Computed values

With MACE-MPA-0 (machine-learned potential), we obtain for InAl3C3 [P-6m2, no. 187] a bulk modulus B of 138 GPa.

Calculations on Sn3S5Se [Cm, no. 8] with PET-MAD-S 1.6+D3(BJ) (machine-learned potential) yield a bulk modulus B of 39 GPa.